{"compound": "Ba2LaNbO6", "space_group": "C2/m", "method": "PW91", "remark": "doubtful", "orientationally averaged effective hole mass (harmonic average) [m_e]": 1.596}
{"compound": "YNbO4 (yttrium niobate)", "space_group": "P2_1", "system": "uniaxial strain ∥ [001]: +2.25%", "method": "r2SCAN", "orientationally averaged effective hole mass (harmonic average) [m_e]": 1.824}
{"compound": "CdInS2Cl", "space_group": "P2/m", "method": "r2SCAN", "orientationally averaged effective hole mass (harmonic average) [m_e]": 1.028}
{"compound": "InAl2AsSb2", "space_group": "Cm", "method": "PBE", "orientationally averaged effective hole mass (harmonic average) [m_e]": 0.094}
{"compound": "MgZnCl4", "space_group": "P2/m", "method": "PBEsol+D3", "remark": "doubtful", "orientationally averaged effective hole mass (harmonic average) [m_e]": 1.112}
{"compound": "W3MoSe8", "space_group": "Pmm2", "system": "pressurized to 3 GPa", "method": "PBE+D3(BJ)", "orientationally averaged effective hole mass (harmonic average) [m_e]": 0.775}
{"compound": "Ba3HfZr2O9", "space_group": "Cmmm", "method": "PBEsol", "remark": "doubtful", "orientationally averaged effective hole mass (harmonic average) [m_e]": 1.158}
{"compound": "Mg2SiO4", "space_group": "P-3m1", "system": "+1% uniaxial strain along [0001]", "method": "LDA", "orientationally averaged effective hole mass (harmonic average) [m_e]": 3.365, "elastic strain energy [meV per atom]": 0.959, "stress along the uniaxial loading direction (positive for tension) [GPa]": 3.306}
{"compound": "InAl5N6", "space_group": "P3m1", "method": "TPSS", "orientationally averaged effective hole mass (harmonic average) [m_e]": 0.763}
{"compound": "Na3CuBr4", "space_group": "P-43m", "method": "r2SCAN", "remark": "doubtful", "orientationally averaged effective hole mass (harmonic average) [m_e]": 4.802}
{"compound": "PbAl2HfO6", "space_group": "P4/mmm", "method": "LAK", "remark": "doubtful", "orientationally averaged effective hole mass (harmonic average) [m_e]": 2.453}
{"compound": "MgZn2Te3", "space_group": "Imm2", "system": "+1% biaxial strain in the (001) plane", "method": "PBE", "orientationally averaged effective hole mass (harmonic average) [m_e]": 0.249}